Computed values

Hg<sub>2</sub>S<sub>4</sub>TeZn<sub>3</sub> [R3m, #160]; DFT (PBEsol); E<sub>f</sub>: -0.45 eV atom⁻¹